intermediate (IM) on the aqueous-phase pathway for Ge–Se bond breaking by HCl in the GeH2(OH)-SeGeH3 cluster model of GeSe, 3 further explicit waters, etchant at 1 mol/L, its parts already together, associative path; at this point: adduct
functional: B3LYP-D4/C-PCM
length of the Ge–Se bond to the leaving group: 2.395 Å
length of the new Ge-Cl bond: 2.793 Å
angle θ between the newly formed bond and the bond to the leaving group (LG): 83 degrees